Calculated properties

Crystal	Theory	Shortest interatomic contact [Å]
arsenopyrite-type FeAsTe	DFT (r2SCAN)	2.320